Simulation summary

When ordered Sc0.5Ga0.5N [R-3m, no. 166] is calculated with GGA-PBEsol, the total energy with respect to the P4/mmm-ordered phase is -59.30 meV/atom.